We ran PET-MAD-S 1.6 (machine-learned potential) on Al4NP3 [R3m] (on the lattice of Ga4NP3) and found that its C44 is 50.23 GPa.